Calculated properties

monoclinic hafnium(IV) oxide (P2₁/c, no. 14), complex formed by an indium atom occupying a hafnium lattice site and a niobium atom occupying a hafnium lattice site (In_Hf–Nb_Hf), -1 charge state, S = 1/2, symmetry close to C1; hybrid DFT (HSE06); net spin magnetization summed over all Hf sites 0.03 electrons; net spin magnetization summed over all In sites 0.00 electrons; net spin magnetization summed over all Nb sites 0.77 electrons; net spin magnetization summed over all O sites 0.19 electrons